{"formula": "the reaction CH3CCHC(CH3)O* → CH3CCHCCH3* + O* on Al-terminated NiAl(100)", "xc": "optB88-vdW//rev-vdW-DF2", "remark": "not checked against measurements", "reaction energy at infinite separation of the adsorbed species [eV]": -1.42}
{"formula": "CH3OH* dissociating to CH3* + OH* on Al/Cu-terminated θ-CuAl2 (101)", "xc": "r2SCAN+rVV10//rev-vdW-DF2", "remark": "not checked against measurements", "reaction energy at infinite separation of the adsorbed species [eV]": -1.65}